Computed values

Compound & Space group & System & Theory & Remark & Result \\
\hline
ZrTiO4 & P2/c & F on O's site, site 4g at 0.24 0.08 0.59 & r2SCAN with HSE06 band edges & further charges may be stable & charge-state transition level (+/0) referenced to the VBM 3.90 eV; charge-state transition level (+/0) under the CBM 0.84 eV \\
Sr3Sc2O6 & I4/mmm & Sr vacancy, site 4e at 0 0 0.18 & r2SCAN with HSE06 band edges & further charges may be stable & charge-state transition level (-/2-) referenced to the VBM 0.81 eV; charge-state transition level (-/2-) under the CBM 3.24 eV \\
BeCdGe2P4 & I-4 & missing Ge atom, 2b site (0, 0, 0.5), under growth conditions most favorable to the defect & r2SCAN with HSE06 band edges & further charges may be stable & E_f(q = +2, E_F = E_VBM) 1.38 eV; E_f(q = 0, E_F = E_VBM) 1.50 eV; E_f(q = -2, E_F = E_VBM) 4.92 eV; E_f(q = -3, E_F = E_VBM) 6.95 eV; E_f(q = -4, E_F = E_VBM) 8.67 eV \\
Ca2IrZn & R3m & - & r2SCAN+rVV10 & - & layer thickness d (between outermost atomic centres) 3.50 Å; relaxation strain of the exfoliated layer 0.5 %; d_interlayer (bulk) 7.02 Å; shortest interlayer contact 4.21 Å \\
CaCu3Ru4O12 & Im-3 & neutral O vacancy, O-rich & r2SCAN & - & energy of formation 3.62 eV \\
monoclinic ZrO2 & P21/c & C on O's site next to F on O's site & PBE0 & C_O–F_O(+7) may not be converged & charge-state transition level (7+/5+) referenced to the VBM 2.59 eV \\
2H-SnS2 & - & S self-interstitial, under the most favorable growth conditions for the defect & r2SCAN+rVV10 with HSE06 band edges & further charges may be stable & energy of defect formation with the Fermi level at the gap centre 1.30 eV \\
SbPO4 & P21/m & S on O's site, site 2e at 0.39 0.25 0.55 & HSE06 & - & charge-state transition level (+/0) referenced to the VBM 0.80 eV; charge-state transition level (+/0) under the CBM 4.67 eV \\
Pt2Si & I4/mmm & dilute Sc solute & r2SCAN & it replaces Si; with a chemical potential of -1.88 eV for the replaced atom & enthalpy of solution from the pure element -2.00 eV \\
Cs2TlBr5 & Pnma & (101)-oriented surface, outermost layer CsTlBr, subsurface Br, from the bulk band edges & r2SCAN+rVV10 & - & VBM depth below vacuum 6.10 eV \\
WCoP & Pnma & dilute Ir impurity & r2SCAN & it replaces Co; with a chemical potential of -0.25 eV for the replaced atom & enthalpy of solution from the pure element 0.25 eV \\
VH2 & I4/mmm & (100)-oriented surface, outermost layer a half-occupied layer of VH2, subsurface VH2 & r2SCAN & - & azimuthally averaged tensile surface stress 1.5 N/m \\